First-principles data

hexagonal CaAlGe in P-6m2, hexagonal by r²SCAN → 400–700 nm absorption cross section per volume of a sphere in water in the small-particle limit 13 μm²/μm³, 700–1350 nm absorption cross section per volume of a sphere in water in the small-particle limit 4.5 μm²/μm³